Calculated properties

A C atom (in a molecule with no bond to the surface; bonded to 3 F and C) of intact adsorbed CF3COOH on α-cristobalite SiO2(101) with 2.4 OSiMe3 and 2.4 OH per nm² (coverage 0.61 per nm²) was studied in PBEsol ΔSCF on r2SCAN+rVV10 geometries (remark: not checked against measurements; one of several forms of this termination; at best metastable, as a reacted form is lower), where its C 1s binding energy shift relative to C bonded to 3 F and C in gas-phase CF3COOH equals -1.27 eV.
Within RPBE ΔSCF on r2SCAN+rVV10 geometries, a C atom (bonded to O and Mo; one of 4 alike) of intact adsorbed Mo(CO)6 on bare Cu(100) (coverage 0.99 per nm²) (remark: not checked against measurements; at best metastable, as a reacted form is lower) is found to have a C 1s core-level shift (work function of the adsorbate-free surface added) with respect to C bound to O and Mo in gaseous molybdenum hexacarbonyl of -2.70 eV.
A C atom (bonded to 2 H, N and C; one of 4 alike) of intact adsorbed Zr(NEtMe)4 on bare (010) surface of NiSi (space group Pnma, b < a and b < c) (coverage 0.44 per nm²) was studied in PBEsol ΔSCF on r2SCAN+rVV10 geometries (remark: not checked against measurements; the thin slab distorts; the surface is metastable, as it has a lower form; partly dissociated, with a bond stretched by over 18%; a charge-transfer final state, so the main line may lie higher), where its core-level C 1s binding-energy shift (relative to C bonded to 2 H, N and C in gaseous Zr(NEtMe)4, after adding the adsorbate-free surface's work function) equals 0.03 eV.
A C atom (in a molecule with no bond to the surface; bonded to 3 H and C) of intact adsorbed EtCOOH on hydroxylated α-Al2O3(0001) (15.3 bridging OH/nm²) (coverage 0.73 per nm²) was studied in HSE06 ΔSCF on r2SCAN+rVV10 geometries (remark: not checked against measurements), where its core-level shift of C 1s with respect to the C bonded to 3 H and C in gaseous propanoic acid equals -0.85 eV.